Compound	Case	Functional	Remark	Photon energy of vertical emission on hole capture at charge +2, if radiative [eV]	Vertical absorption energy for exciting a valence band electron to the defect at charge +3 [eV]
baddeleyite-type hafnium oxide	cobalt interstitial, total magnetic moment 2 μB for q = +3 and 1 μB for q = +2	HISS	the host also self-traps holes; such values missed their lab check	0.38	2.28